Simulation summary

Within HSE06 hybrid DFT, cobalt replacing indium in c-In2O3 (In sublattice position coordinated by 6 O atoms, mean separation 2.18 Å, total spin magnetization 3 μB (charge state +1), 4 μB (charge state 0), metastable state of the +1 defect) (remark: such values missed their lab check) is found to have an emission FWHM at 0 K for electron capture in charge state +1 of 0.54 eV.
Within HISS, Ge on Si's site next to P on Si's site in beta-Si3N4 (P63/m) (net spin 1 μB at charge 0 and 0 μB at charge -1, in a metastable form at charge -1) (remark: one charge is never the lowest (negative U); such values missed their lab check) is found to have an emission FWHM at 0 K for hole capture in charge state -1 of 0.69 eV.